DFT results

F-covered amorphous Al2O3 (7.2 F atoms/nm²), reaction Al* + F* + HI(g) → AlI* + HF(g) at a top Al atom (originally bonded to 2 O and 2 F), 1.11 nm² cell by r2SCAN+rVV10 (remark: not checked against measurements; one patch of a glass that a learned potential made; the surface is metastable, as it has a lower form) => reaction energy of the ligand's uptake 0.37 eV
β-Ga2O3:F (C2/m, [F] = 6.3×10²⁰ cm⁻³, on 1.11% of O sites), periodic array of neutral dopants, site beside 3 Ga (1 of them tetrahedral), at the undoped r2SCAN lattice, site symmetry m, no spin-orbit coupling by DFT-r2SCAN (remark: not checked against measurements; another form is close in energy, and other methods may prefer it) => shift of the valence band edge on doping (aligned at the host's cores) -0.019 eV, spectral weight kept by the valence band edge 97 %, share of the valence band edge on F 0.0 %, shift of the conduction band edge on doping (aligned at the host's cores) -0.059 eV, spectral weight kept by the conduction band edge 99 %, share of the conduction band edge on F 0.3 %
gas-phase dissociation AsH(NMe2)⁺ → As(NMe2) + H⁺ by ωB97M-V//ωB97X-D3(BJ) (remark: not checked against measurements; a ground state's spin is unsure) => dissociation energy at 0 K 9.60 eV
amorphous mixed oxide of indium, gallium and zinc in the atomic proportions 2:1:2, In atom (bonded to 5 O; to 6 O without the defect; 4.00 Å from the defect) at an O vacancy (charge +2; the missing O was bonded to 3 In; nearest metals In at 2.2 Å, In at 2.9 Å, In at 3.0 Å, Zn at 3.1 Å and Ga at 3.6 Å) by DFT-r2SCAN (remark: not checked against measurements; a learned potential made the glass; without the cell's charged background, about 0.2 eV higher per unit of positive charge; with the core hole its sign may differ) => initial-state In 1s binding-energy shift (relative to its element's mean in the defect-free film) 0.15 eV, initial-state In 1s binding-energy shift (relative to the same atom without the defect) -0.05 eV
the gas-phase dissociative electron attachment e⁻ + VO(OiPr)3 → V(OiPr)3⁻ + O by r2SCAN-D4//ωB97X-D3(BJ) (remark: not checked against measurements) => thermochemical threshold energy at 0 K 6.16 eV
α-quartz SiO2, Al_i migration, path: the lowest for long-range travel along one line, charge +3 by DFT-PBEsol (remark: a rival form or path lies close; not checked against measurements) => migration volume (positive if pressure raises the barrier) -4.5 Å³, slope of the migration barrier with tensile biaxial strain in the (001) plane -13 meV/%, slope of the migration barrier with tensile strain under uniaxial stress along [100] (minimum over orientations) -16 meV/%, slope of the migration barrier with tensile strain under uniaxial stress along [100] (maximum over orientations) 11 meV/%
bcc Mg by DFT-HSE06 (remark: not checked against measurements; the lattice has imaginary phonons at 295 K in one or more functionals) => ballistic conductance per area (across the (001) plane) 0.844 ×10¹⁵ S/m², ballistic conductance per area (across the (110) plane) 0.863 ×10¹⁵ S/m², ballistic conductance per area (across the (111) plane) 0.873 ×10¹⁵ S/m², ballistic conductance per area (mean over all planes) 0.866 ×10¹⁵ S/m²
gas-phase reaction Hf(OtBu)4 + HF → HfF(OtBu)3 + tBuOH by r2SCAN-D4//PBE0-D3(BJ) (remark: not checked against measurements) => reaction enthalpy at 298 K -47.3 kJ/mol
amorphous gallium zinc oxide with an atomic Ga:Zn ratio of 1:1, O atom (neighbours Ga at 1.90 Å (which has 4 O), Ga at 1.91 Å (4 O), Ga at 1.94 Å (3 O); 5.8 Å from the defect) at an O vacancy holding one H (charge 0; as H on metal; the missing O was bonded to 1 Ga and 3 Zn; nearest metals Zn at 2.0 Å, Zn at 2.0 Å, Ga at 2.0 Å, Zn at 2.1 Å and Zn at 3.6 Å) by HSE06 on r2SCAN geometries (remark: a learned potential made the glass; this form is never the stable one in HSE06) => net s spin on the atom (in its PAW sphere) 0.009 electrons, net p spin on the atom (in its PAW sphere) 0.037 electrons
1T-NiTe2 (P-3m1) by RPBE + Boltzmann transport with electron-phonon scattering (remark: the same calculation in r2SCAN missed its lab check; without dispersion, so weakly bound layers or chains may lie too far apart) => phonon-limited resistivity at 295 K (along a) 27.1 μΩ cm, phonon-limited resistivity at 295 K (along c) 32.2 μΩ cm, phonon-limited resistivity at 295 K (from the conductivity's mean over directions) 28.6 μΩ cm, electron mean free path at 295 K, as ρλ over the phonon-limited resistivity 5.28 nm
zinc-blende InP, point defect Ru_i by r2SCAN+rVV10 with HSE06 band edges (remark: a lower state may be missing) => lowest stable charge 0.00 e
the reaction TiF4* + SiI3* → TiF3* + SiFI3* on Si-terminated C54-TiSi2(111) by rev-vdW-DF2 (remark: DFT didn't follow the whole path; further bonds break past the saddle) => Ti-F distance in the transition state (breaking bond) 2.10 Å, F-Si distance in the transition state (forming bond) 2.03 Å, magnitude of the transition state's imaginary frequency (rigid slab) 148 cm-1, net Bader charge on the adsorbate in the transition state -0.65 e, zero-point correction to the forward barrier -0.02 eV